Compound; Case; Method; Remark; ¹¹⁵In NQCC (C_Q) [MHz]
amorphous 1:3:2 indium-gallium-zinc oxide; "In atom (bonded to 6 O; 2.78 Å from the defect) at interstitial H (charge -1; as a hydroxyl; nearest metals Ga at 2.3 Å, Zn at 2.4 Å, Zn at 2.7 Å, In at 2.8 Å and Ga at 2.8 Å)"; LAK on r2SCAN geometries; "such values missed their lab check, which had only other elements; a learned potential made the glass; metals trap two of the electrons, and in HSE06 such forms are almost never as stable as charge +1; includes a lasting rearrangement of the glass"; 210
amorphous 5:1:3 indium-gallium-zinc oxide; "In atom (bonded to 6 O; to 5 O without the defect; 2.56 Å from the defect) at interstitial H (charge -1; as a hydroxyl; nearest metals Zn at 2.6 Å, Zn at 2.6 Å, In at 2.6 Å, In at 2.6 Å and Ga at 2.7 Å)"; LAK on r2SCAN geometries; "such values missed their lab check, which had only other elements; a learned potential made the glass; metals trap two of the electrons, and in HSE06 such forms are almost never as stable as charge +1; includes a lasting rearrangement of the glass"; -104
a-InGaO (In:Ga = 2:1); In atom (bonded to 5 O at 2.11 to 2.24 Å), pristine, quenched model 3; HSE06 on r2SCAN geometries; "such values missed their lab check, which had only other elements; a learned potential made the glass"; 135
amorphous In-Ga-Zn oxide (In:Ga:Zn = 10:1:1); In atom (bonded to 5 O at 2.07 to 2.27 Å), defect-free, quenched sample 5; HSE06 on r2SCAN geometries; "such values missed their lab check, which had only other elements; a learned potential made the glass"; 211